amorphous In$_{2}$O$_{3}$ network, reaction In-O + HCl → In-Cl + H-O of one molecule with one In-O bond, one representative 2.27 Å bond, the attacked indium having 5 O neighbours and the leaving O having 4 In neighbours at 89°, 92° and 115° from the bond, in the reacted configuration | r2SCAN+rVV10 (remark: a learned potential made the glass; other bonds change too; the molecule falls apart with no barrier) | distance from the attacked In to the leaving O: 3.83 Å | distance from the attacked In to the molecule's Cl: 2.70 Å | distance from the molecule's Cl to the transferred H: 3.64 Å | distance from the leaving O to the transferred H: 0.99 Å
Si–O bond cleavage in SiF$_{3}$-OSiH$_{3}$ (a cluster model of SiO$_{2}$) by F⁻ in aqueous solution, 1 additional explicit water molecule(s), etchant 1 mol/L, associative pathway | r2SCAN-D4/SMD//B3LYP-D4 (remark: this method missed its lab check; with so few waters the separated reactants lie too high, so the etchant seems too reactive) | Gibbs energy of the reactant complex relative to the separated reactants (25 °C): 22.5 kJ/mol | Gibbs energy of the first intermediate relative to the separated reactants (adduct, 25 °C): -52.8 kJ/mol | Gibbs energy of the second transition state relative to the separated reactants (Si-F forms and H transfer, 25 °C): 7.6 kJ/mol | Gibbs energy of the second intermediate relative to the separated reactants (adduct, 25 °C): -62.2 kJ/mol | Gibbs energy of the third transition state relative to the separated reactants (H transfer, 25 °C): -9.4 kJ/mol | Gibbs energy of the third intermediate relative to the separated reactants (adduct, 25 °C): -37.3 kJ/mol
clean m-ZrO$_{2}$($\bar{1}$11), C atom (bonded to 2 H and 2 C) of intact adsorbed EtCOOH, surface coverage 0.75 nm⁻² | PBEsol ΔSCF on r2SCAN+rVV10 geometries (remark: not checked against measurements; at best metastable, as a reacted form is lower; a bond of the surface opens) | core-level C 1s binding-energy shift (relative to C bonded to 2 H and 2 C in gaseous EtCOOH): -1.49 eV
SiH$_{4}$* → SiH$_{3}$* + H* step on CoSi$_{2}$(111) with Si termination and 2.7 Cp per nm² preadsorbed, supercell area of 1.49 nm² | harmonic transition-state theory on RPBE//rev-vdW-DF2 (remark: the barrier may be too high, as the path starts above the reactants' lowest state; the layer rearranges into a higher form than its reference, and a lower one may exist; the search may have missed a lower arrangement of the layer; the saddle is mainly another motion than the bond's breaking) | log10 of the backward rate constant in s⁻¹ (300 °C, per site at unit coverages): 4.4 | log10 of the reaction probability per collision from the gas (300 °C, if the layer doesn't block it): -9.1
N$_{2}$H$_{4}$ coadsorbed with EtCp on Ir(111) (EtCp preadsorbed at 1.9 nm⁻²), supercell area of 1.61 nm² | rev-vdW-DF2 (remark: this method missed its lab check on clean surfaces) | adsorption energy (negative if bound): -1.31 eV
NbN (Fm$\bar{3}$m), under [210] uniaxial tensile stress | r2SCAN (remark: not checked against measurements; in r2SCAN the structure is unstable, or nearly so, even before it's strained; earlier instabilities weren't tested) | engineering tensile strain at the peak stress: 6.2 %
amorphous In-Ga-O with In:Ga = 1:2, O atom (of a hydroxyl; neighbours Ga at 1.87 Å (which has 4 O), Ga at 2.20 Å (5 O), Ga at 2.31 Å (5 O); H at 1.008 Å; 1.01 Å from the defect) at interstitial H (charge +1; as a hydroxyl; nearest metals Ga at 2.2 Å, Ga at 2.4 Å, Ga at 2.7 Å, Ga at 2.7 Å and Ga at 2.8 Å), broadening = 1 eV, energy calibrated to expt. ZnO peak | LAK with a full core hole on r2SCAN geometries (remark: not checked against measurements; a learned potential made the glass; includes a lasting rearrangement of the glass) | peak cross-section of the O K-edge absorption (1st of 2 peaks): 1.04 Mb | peak cross-section of the O K-edge absorption (2nd of 2 peaks): 1.58 Mb
the gas-phase ligand exchange Cu(dmap)2 + SiH2Cl2 → CuH(dmap) + SiHCl2OCH(CH2N(CH3)2)(CH3), dmap: 1-dimethylamino-2-propoxide | PW6B95-D3(BJ)//ωB97X-D3(BJ) (remark: not checked against measurements) | reaction enthalpy at 298 K: 13.2 kJ/mol